| Formula | Space group | Case | Theory | Result |
|---|---|---|---|---|
| orthorhombic Cr1 Hf2 N4 Ti1 | Pmm2, #25 | +1.6% biaxial strain in the (100) plane, other dimensions held | hybrid DFT (HSE06) | magnetic moment 0.4 μ_B/atom |
| orthorhombic Al3 Y2 | Cmcm, #63 | - | hybrid DFT (HSE06) | V/N 22 Å^3/atom |
| rhombohedral Ca2 I6 Li1 Na1 | R3, #146 | - | hybrid DFT (HSE06) | formation energy per atom -1.7 eV/atom |
| hexagonal Ge1 Pd2 | P6<sub>3</sub>/mmc, #194 | - | DFT (r2SCAN) | average DOS within approximately ±0.2 eV of the Fermi level 0.486 states/eV per atom |